Simulation summary

Y₂C (yttrium carbide) (P3̄m1), (112̄0) facet, 8.9 Å slab by HSE06 hybrid DFT -> calculated band gap 0.0 eV [experiment: bulk Y2C (R-3m): band gap = 0 eV (metallic, no gap)]
SrHgSn intermetallic (P6₃mc) by HSE06 hybrid DFT -> calculated band gap 0.0 eV
RuB, (11-20) film, about 7 Å thick, with Fe for the outermost Ru by HSE06 hybrid DFT -> calculated band gap 0.0 eV
Br1 Cl1 Cs2 F12 (R3̄) by B1WC -> calculated band gap 4.9 eV
C1 Hf1 N1 Ta1 (R3̄m), (112̄0) facet, 6.3 Å slab by HISS -> calculated band gap 0.0 eV
Cd1 Pb2 Se1 Te2 (C2/m), (110) facet, 8.3 Å slab by HISS -> calculated band gap 1.9 eV
Ru4FeGa5 (P4/mmm) by HSE06 hybrid DFT -> calculated band gap 0.0 eV
K₂PuCl₆ (potassium plutonium chloride) (C2/m) by HSE06 hybrid DFT -> calculated band gap 3.0 eV
RbAgHgTe₂ (rubidium silver mercury telluride) (C2/m) by mBEEF -> calculated band gap 0.4 eV
CaMgN₁₂ (calcium magnesium nitride) (F222) by HSE06 hybrid DFT -> calculated band gap 4.4 eV
Au₃Ag₈ intermetallic (C2/m) by HSE06 hybrid DFT -> calculated band gap 0.0 eV
MnRh6Al5 (Cmmm), (010) surface, 12.6 Å film by HSE12s -> calculated band gap 0.0 eV